Relaxed structures from a DFT study of Ge on Ga's site at the As core of the 30° Shockley partial in GaAs (F-43m)

They can include metastable forms and reference structures, such as a clean host or a free molecule. Learned potentials proposed many of the starting structures, and made any amorphous part.

The defect in the dipole's cell (As288Ga287Ge, net moment 1 μB), relaxed in r2SCAN:
576
Lattice="21.4436 -19.6645 0.9696 20.3312 19.6645 -0.8532 0 0 16.0337" pbc="T T T"
As 12.495 9.406 -0.362
Ga 28.728 10.237 -0.284
As 17.189 6.124 -0.185
As 24.155 6.126 -0.152
Ga 19.516 6.938 -0.151
Ga 26.462 6.942 -0.204
As 19.489 9.392 -0.163
As 26.431 9.394 -0.207
Ga 14.83 10.216 -0.234
Ga 21.808 10.209 -0.156
As 14.857 12.675 -0.205
Ga 17.285 3.673 -0.116
Ga 24.225 3.675 -0.099
As 21.813 12.664 -0.119
Ga 17.189 13.488 -0.131
Ga 24.125 13.487 -0.146
As 24.159 15.941 -0.07
Ge 15.139 0.392 0.048
Ga 22.038 0.404 0.042
As 17.254 15.942 -0.044
Ga 19.586 16.777 -0.016
As 12.868 -0.432 0.08
Ga 26.862 -2.857 0.235
Ga 12.96 -2.916 0.276
As 31.643 -3.586 0.394
Ga 10.729 -6.256 0.474
Ga 31.623 -6.067 0.493
As 10.718 -3.844 0.478
As 8.398 -6.994 0.602
Ga 6.127 -2.874 0.733
Ga 34 -2.808 0.861
As 6.22 -0.408 0.899
Ga 3.962 0.426 0.968
As 41.222 -0.425 1.103
Ga 38.934 0.41 1.163
As 4.226 2.879 1.208
As 34.162 -0.367 1.281
Ga 6.585 3.679 1.275
As 6.638 6.141 1.37
Ga 34.49 3.744 1.506
As 34.528 6.186 1.536
Ga 8.979 6.93 1.551
Ga 11.327 10.254 1.615
As 11.405 2.803 1.68
As 32.19 2.994 1.675
As 13.69 6.118 1.713
Ga 29.911 6.998 1.672
As 29.892 9.437 1.695
Ga 13.711 3.659 1.82
Ga 27.682 3.68 1.85
As 27.624 6.136 1.791
Ga 16.015 6.943 1.807
As 16.001 9.399 1.783
As 22.964 9.391 1.844
Ga 18.327 10.213 1.839
Ga 25.274 10.205 1.806
As 25.266 12.654 1.841
As 18.44 2.865 1.916
As 25.384 2.857 1.91
Ga 20.758 3.677 1.92
As 20.682 6.126 1.862
Ga 22.997 6.94 1.853
As 18.342 12.668 1.875
Ga 20.663 13.489 1.895
As 9.518 -0.611 1.955
As 23.221 -0.42 2.045
As 30.042 -0.409 1.953
Ga 18.588 0.423 2.046
Ga 25.523 0.404 2.007
As 20.715 15.944 1.98
Ga 23.033 16.779 1.96
As 16.269 -0.409 2.104
Ga 11.688 0.388 2.103
As 18.731 -16.79 2.21
Ga 21.043 -15.96 2.178
As 21.045 -3.687 2.187
Ga 16.389 -2.895 2.198
Ga 23.358 -2.871 2.189
As 21.107 -13.504 2.252
Ga 16.499 -12.672 2.312
Ga 23.427 -12.685 2.263
As 16.503 -10.221 2.333
As 23.45 -10.228 2.289
Ga 18.811 -9.409 2.29
Ga 25.774 -9.414 2.332
As 18.79 -6.955 2.272
As 25.767 -6.957 2.305
Ga 14.149 -6.16 2.347
Ga 21.102 -6.142 2.255
As 14.097 -3.702 2.295
As 28.052 -3.679 2.282
Ga 30.373 -2.821 2.319
Ga 28.093 -6.134 2.376
Ga 32.169 0.653 2.376
As 30.449 -10.257 2.48
Ga 11.876 -9.438 2.463
As 11.857 -6.995 2.49
As 32.794 -6.935 2.534
Ga 9.548 -2.967 2.466
Ga 7.236 -6.193 2.624
As 7.251 -3.755 2.689
Ga 35.136 -6.15 2.757
As 35.191 -3.693 2.843
Ga 37.548 -2.891 2.939
Ga 7.519 0.403 2.892
As 2.844 -0.42 2.971
Ga 0.558 0.418 3.033
As 37.789 -0.438 3.149
Ga 35.507 0.364 3.246
As 7.777 2.84 3.286
As 35.617 2.853 3.46
Ga 10.146 3.592 3.607
As 10.159 6.076 3.59
Ga 33.38 6.988 3.559
As 12.495 9.402 3.645
Ga 31.085 3.847 3.689
As 31.051 6.261 3.68
Ga 12.488 6.926 3.694
Ga 28.738 10.223 3.722
As 14.927 2.858 3.849
As 28.842 2.861 3.841
As 17.191 6.129 3.826
Ga 26.467 6.949 3.801
As 19.491 9.395 3.845
As 26.433 9.398 3.8
Ga 14.826 10.22 3.775
As 14.848 12.682 3.805
As 21.92 2.855 3.934
Ga 17.252 3.678 3.899
Ga 24.224 3.672 3.908
As 24.161 6.125 3.854
Ga 19.515 6.942 3.859
Ga 21.81 10.212 3.853
As 21.817 12.667 3.888
Ga 17.181 13.488 3.882
Ga 24.131 13.488 3.861
As 24.175 15.945 3.939
Ga 22.056 0.404 4.034
Ga 28.914 0.38 3.978
As 17.236 15.943 3.976
Ga 19.565 16.776 3.997
As 19.754 -0.417 4.052
As 26.628 -0.422 4.055
Ga 15.035 0.42 4.103
As 22.185 -16.784 4.176
Ga 17.579 -15.967 4.232
Ga 24.515 -15.955 4.186
As 17.572 -3.683 4.207
As 24.531 -3.692 4.217
Ga 19.877 -2.87 4.177
As 12.742 -0.44 4.186
As 17.64 -13.507 4.298
As 24.584 -13.498 4.27
Ga 19.95 -12.686 4.265
Ga 26.917 -12.685 4.332
As 19.966 -10.228 4.291
Ga 15.349 -9.414 4.348
Ga 22.282 -9.412 4.289
As 15.326 -6.964 4.334
As 22.266 -6.957 4.269
Ga 17.627 -6.142 4.273
Ga 24.587 -6.145 4.293
Ga 12.932 -2.891 4.303
Ga 26.849 -2.866 4.251
As 13.049 -10.241 4.434
As 26.95 -10.223 4.351
As 29.297 -6.932 4.407
As 31.659 -3.584 4.398
Ga 29.283 -9.406 4.457
Ga 10.681 -6.161 4.498
Ga 31.629 -6.066 4.499
As 10.644 -3.697 4.516
As 8.388 -6.997 4.609
Ga 6.16 -2.902 4.735
Ga 34.04 -2.846 4.854
As 6.345 -0.437 4.884
Ga 32.254 0.649 4.86
Ga 4.047 0.418 4.967
As 41.157 -0.424 5.129
Ga 38.868 0.412 5.203
As 4.239 2.877 5.212
As 34.377 -0.433 5.276
Ga 6.586 3.688 5.275
As 6.64 6.147 5.374
Ga 34.512 3.749 5.484
As 34.536 6.189 5.542
As 32.228 2.973 5.638
Ga 8.981 6.934 5.555
Ga 11.327 10.255 5.621
As 11.375 2.785 5.702
As 13.674 6.114 5.731
Ga 29.905 7.003 5.711
As 29.891 9.438 5.717
Ga 13.708 3.652 5.816
Ga 27.673 3.683 5.828
As 27.618 6.137 5.799
Ga 16.006 6.938 5.814
As 15.997 9.395 5.79
Ga 18.325 10.209 5.846
Ga 25.273 10.199 5.816
As 30.241 -0.352 5.948
As 18.442 2.86 5.915
As 25.376 2.855 5.919
Ga 20.753 3.675 5.926
As 20.685 6.126 5.868
Ga 22.998 6.937 5.858
As 22.963 9.388 5.852
As 25.259 12.647 5.853
As 18.343 12.664 5.881
Ga 20.663 13.486 5.9
As 16.315 -0.423 6.05
Ga 18.6 0.412 6.039
Ga 25.481 0.402 6.043
As 20.713 15.942 5.98
Ga 23.028 16.78 5.96
As 23.189 -0.422 6.067
As 18.716 -16.788 6.223
Ga 21.032 -15.957 6.19
As 21.038 -3.686 6.198
Ga 16.409 -2.877 6.207
Ga 23.35 -2.872 6.2
Ga 11.606 0.378 6.244
As 21.101 -13.5 6.263
Ga 16.505 -12.67 6.317
Ga 23.422 -12.678 6.272
As 16.505 -10.22 6.344
As 23.449 -10.22 6.298
Ga 18.811 -9.405 6.299
Ga 25.776 -9.406 6.343
As 18.787 -6.95 6.281
As 25.774 -6.947 6.313
Ga 14.163 -6.17 6.344
Ga 21.099 -6.14 6.265
As 14.123 -3.717 6.279
As 28.074 -3.658 6.287
Ga 30.401 -2.784 6.318
Ga 11.881 -9.457 6.445
As 11.873 -7.021 6.444
Ga 28.103 -6.119 6.382
As 30.449 -10.255 6.488
As 32.79 -6.933 6.544
Ga 7.231 -6.214 6.638
Ga 9.524 -3.015 6.621
As 7.225 -3.775 6.723
Ga 35.13 -6.148 6.776
As 35.175 -3.689 6.879
As 2.844 -0.418 6.939
Ga 37.526 -2.879 6.959
Ga 0.563 0.421 7.007
Ga 7.333 0.43 6.974
As 9.506 -0.62 7.245
As 37.705 -0.419 7.202
Ga 35.41 0.442 7.335
As 7.75 2.852 7.297
As 35.599 2.9 7.482
Ga 10.138 3.604 7.621
As 10.15 6.084 7.6
Ga 33.376 6.983 7.567
Ga 31.086 3.726 7.676
As 31.071 6.177 7.679
Ga 12.482 6.937 7.703
As 12.493 9.409 7.654
Ga 28.727 10.223 7.733
As 14.948 2.853 7.843
As 28.813 2.883 7.84
As 17.197 6.135 7.831
Ga 26.461 6.938 7.812
As 26.429 9.388 7.81
Ga 14.828 10.217 7.783
As 14.855 12.676 7.811
Ga 28.997 0.439 7.912
As 21.916 2.853 7.943
Ga 17.26 3.686 7.895
Ga 24.222 3.673 7.918
As 24.154 6.124 7.865
Ga 19.519 6.945 7.865
As 19.491 9.396 7.854
Ga 21.808 10.21 7.861
As 21.808 12.663 7.898
Ga 17.187 13.487 7.887
Ga 24.119 13.479 7.871
As 24.138 15.933 7.947
As 26.694 -0.409 8.032
As 17.249 15.942 7.973
Ga 19.578 16.777 8.003
As 12.965 -0.462 8.122
As 19.735 -0.416 8.073
Ga 15.206 0.414 8.055
Ga 22.033 0.402 8.057
As 22.187 -16.783 8.178
Ga 17.578 -15.96 8.248
Ga 24.516 -15.953 8.189
As 17.567 -3.688 8.221
As 24.538 -3.683 8.223
Ga 19.869 -2.868 8.19
As 17.638 -13.502 8.31
As 24.584 -13.497 8.273
Ga 19.949 -12.681 8.276
Ga 26.917 -12.689 8.34
As 19.967 -10.223 8.301
Ga 22.283 -9.408 8.299
As 15.319 -6.968 8.346
As 22.269 -6.952 8.277
Ga 17.621 -6.143 8.286
Ga 24.59 -6.138 8.301
Ga 12.984 -2.924 8.293
Ga 26.859 -2.857 8.252
As 13.035 -10.236 8.446
As 26.949 -10.226 8.36
Ga 15.341 -9.42 8.358
As 29.293 -6.933 8.416
As 31.643 -3.586 8.41
Ga 29.281 -9.406 8.464
Ga 10.733 -6.311 8.486
Ga 31.623 -6.067 8.51
As 10.757 -3.901 8.489
As 8.395 -7.009 8.617
Ga 6.103 -2.901 8.747
Ga 34 -2.808 8.878
As 6.138 -0.428 8.907
Ga 3.898 0.441 8.996
As 41.207 -0.425 9.126
Ga 38.923 0.411 9.183
As 4.216 2.886 9.226
As 34.163 -0.366 9.298
Ga 6.579 3.685 9.294
As 6.634 6.145 9.389
Ga 34.49 3.744 9.525
As 34.528 6.185 9.556
Ga 8.976 6.937 9.566
Ga 11.327 10.255 9.632
As 11.423 2.812 9.685
As 32.19 2.993 9.693
As 13.689 6.135 9.732
Ga 29.91 6.994 9.69
As 29.893 9.433 9.713
As 9.581 -0.626 9.785
Ga 13.734 3.681 9.797
As 27.623 6.134 9.808
Ga 16.017 6.95 9.818
As 16.002 9.404 9.8
Ga 25.275 10.205 9.823
As 18.438 2.86 9.92
As 25.383 2.856 9.926
Ga 20.75 3.676 9.933
Ga 27.681 3.678 9.867
As 20.684 6.127 9.877
Ga 22.997 6.94 9.869
As 22.965 9.391 9.861
Ga 18.329 10.216 9.855
As 18.342 12.67 9.893
As 25.268 12.655 9.856
Ga 20.662 13.488 9.913
As 30.041 -0.409 9.97
Ga 11.765 0.395 10.047
Ga 25.517 0.404 10.026
As 20.709 15.943 9.997
Ga 23.025 16.776 9.981
As 16.299 -0.419 10.11
As 23.214 -0.419 10.066
Ga 18.588 0.413 10.071
As 18.727 -16.789 10.228
Ga 21.038 -15.957 10.197
As 21.042 -3.684 10.206
Ga 16.409 -2.874 10.222
Ga 23.355 -2.87 10.208
As 21.104 -13.501 10.27
Ga 16.499 -12.672 10.33
Ga 23.424 -12.683 10.282
As 23.448 -10.225 10.307
Ga 18.81 -9.405 10.309
As 25.766 -6.955 10.322
As 18.788 -6.949 10.292
Ga 21.1 -6.138 10.274
As 14.124 -3.715 10.305
As 28.05 -3.678 10.299
Ga 30.372 -2.822 10.336
As 16.503 -10.222 10.353
Ga 25.772 -9.412 10.351
Ga 14.16 -6.169 10.359
Ga 28.092 -6.133 10.393
Ga 9.562 -3.015 10.422
Ga 32.17 0.653 10.393
As 30.447 -10.253 10.496
Ga 11.882 -9.454 10.479
As 11.871 -7.016 10.502
As 32.793 -6.934 10.552
Ga 7.24 -6.198 10.638
As 7.254 -3.755 10.696
Ga 35.135 -6.15 10.775
Ga 7.494 0.404 10.794
As 35.19 -3.693 10.861
Ga 37.547 -2.891 10.958
As 2.82 -0.424 10.999
Ga 0.54 0.42 11.057
As 37.787 -0.438 11.171
Ga 35.505 0.363 11.266
As 7.795 2.825 11.284
As 35.616 2.853 11.48
Ga 10.162 3.604 11.605
As 10.16 6.084 11.6
Ga 33.38 6.989 11.58
Ga 31.085 3.847 11.707
As 31.051 6.261 11.698
Ga 12.49 6.931 11.711
As 12.496 9.406 11.666
Ga 28.739 10.227 11.738
As 14.936 2.865 11.844
As 17.195 6.133 11.839
Ga 26.468 6.95 11.818
As 26.435 9.4 11.817
Ga 14.828 10.222 11.793
As 14.848 12.683 11.824
As 21.919 2.855 11.948
As 28.842 2.861 11.859
Ga 17.259 3.683 11.899
Ga 24.223 3.673 11.925
As 24.161 6.126 11.872
Ga 19.518 6.944 11.873
As 19.494 9.397 11.861
Ga 21.812 10.214 11.869
As 21.821 12.669 11.904
Ga 17.182 13.489 11.901
Ga 24.136 13.491 11.878
Ga 28.914 0.381 11.995
As 17.237 15.944 11.994
As 24.184 15.948 11.95
Ga 19.566 16.775 12.017
As 12.783 -0.445 12.13
As 19.753 -0.416 12.082
As 26.627 -0.422 12.072
Ga 15.063 0.426 12.056
Ga 22.055 0.405 12.062
As 22.182 -16.782 12.193
Ga 24.513 -15.953 12.208
As 17.573 -3.68 12.234
As 24.531 -3.691 12.235
Ga 19.878 -2.869 12.201
Ga 17.577 -15.966 12.251
As 17.64 -13.507 12.318
As 24.583 -13.497 12.288
Ga 19.949 -12.685 12.284
As 19.965 -10.227 12.309
Ga 22.281 -9.412 12.308
As 22.266 -6.956 12.287
Ga 17.626 -6.14 12.298
Ga 24.586 -6.144 12.311
Ga 12.94 -2.899 12.289
Ga 26.849 -2.866 12.269
Ga 26.915 -12.686 12.353
As 26.949 -10.223 12.369
Ga 15.349 -9.415 12.368
As 15.326 -6.965 12.355
As 29.297 -6.932 12.424
As 31.659 -3.584 12.416
As 13.049 -10.24 12.459
Ga 29.283 -9.405 12.475
Ga 10.686 -6.162 12.49
Ga 31.628 -6.066 12.516
As 10.652 -3.698 12.492
As 8.39 -6.992 12.625
Ga 6.171 -2.895 12.749
Ga 34.04 -2.846 12.872
As 6.393 -0.432 12.853
Ga 32.254 0.649 12.877
Ga 4.079 0.414 12.959
As 41.156 -0.425 13.156
Ga 38.868 0.413 13.226
As 4.248 2.872 13.224
As 34.376 -0.433 13.295
Ga 6.601 3.67 13.29
As 6.646 6.135 13.385
Ga 34.511 3.75 13.503
As 34.536 6.19 13.562
Ga 8.984 6.93 13.572
Ga 11.327 10.256 13.64
As 11.382 2.816 13.696
As 32.228 2.973 13.656
Ga 29.905 7.008 13.728
As 29.89 9.445 13.734
Ga 13.704 3.653 13.793
Ga 27.673 3.685 13.845
As 13.686 6.116 13.752
As 27.619 6.14 13.817
Ga 16.014 6.941 13.826
As 16.001 9.397 13.807
Ga 25.275 10.205 13.833
As 18.443 2.864 13.924
As 25.377 2.857 13.935
Ga 20.76 3.677 13.942
As 20.684 6.126 13.884
Ga 22.999 6.94 13.875
As 22.965 9.391 13.869
Ga 18.329 10.211 13.863
As 18.347 12.665 13.898
As 25.267 12.654 13.87
Ga 20.668 13.489 13.917
As 30.241 -0.352 13.964
As 20.725 15.944 13.996
Ga 23.044 16.782 13.976
As 16.29 -0.42 14.075
As 23.194 -0.423 14.088
Ga 11.569 0.395 14.088
Ga 18.604 0.424 14.072
Ga 25.485 0.404 14.062
As 18.716 -16.788 14.241
Ga 21.033 -15.958 14.209
As 21.041 -3.688 14.218
Ga 16.394 -2.899 14.236
Ga 23.353 -2.873 14.219
As 21.102 -13.501 14.28
Ga 16.504 -12.669 14.336
Ga 23.422 -12.679 14.292
As 23.45 -10.222 14.315
Ga 18.811 -9.408 14.318
As 18.788 -6.953 14.302
As 25.775 -6.948 14.33
Ga 21.1 -6.142 14.285
As 14.103 -3.709 14.294
As 28.075 -3.659 14.304
Ga 30.401 -2.785 14.335
As 16.504 -10.218 14.364
Ga 25.777 -9.407 14.361
Ga 14.154 -6.166 14.359
Ga 28.104 -6.12 14.4
As 30.45 -10.258 14.505
Ga 11.876 -9.439 14.464
As 11.86 -6.998 14.462
As 32.79 -6.933 14.562
Ga 9.537 -2.966 14.579
Ga 7.237 -6.195 14.656
As 7.243 -3.757 14.736
Ga 35.13 -6.148 14.794
As 35.176 -3.69 14.896
As 2.881 -0.417 14.946
Ga 37.528 -2.879 14.977
Ga 0.591 0.418 15.02
Ga 7.424 0.409 14.956
As 9.602 -0.603 15.078
As 37.705 -0.42 15.223
As 7.764 2.842 15.313
Ga 35.41 0.442 15.353
As 35.6 2.899 15.499
Ga 10.141 3.597 15.635
As 10.155 6.079 15.616
Ga 33.373 6.991 15.585
Ga 31.087 3.728 15.692
As 31.07 6.18 15.695
Ga 12.483 6.933 15.722
Ga 29 0.441 15.929
As 14.946 2.849 15.872
As 28.814 2.885 15.856
As 26.699 -0.409 16.048
As 21.918 2.854 15.96
As 19.735 -0.42 16.093
As 22.196 -16.785 16.193
Ga 24.526 -15.959 16.206
As 17.566 -3.693 16.241
As 24.542 -3.685 16.24
Ga 19.871 -2.874 16.208
Ga 17.579 -15.961 16.266
As 17.639 -13.503 16.328
As 24.589 -13.502 16.288
Ga 19.95 -12.684 16.293
As 19.969 -10.226 16.318
Ga 22.285 -9.411 16.316
As 22.273 -6.955 16.294
Ga 17.617 -6.152 16.305
Ga 24.593 -6.14 16.318
Ga 26.923 -12.696 16.354
As 26.951 -10.231 16.374
Ga 15.337 -9.414 16.376
As 15.31 -6.96 16.365
As 29.294 -6.935 16.433
As 13.029 -10.224 16.464
Ga 29.283 -9.409 16.482
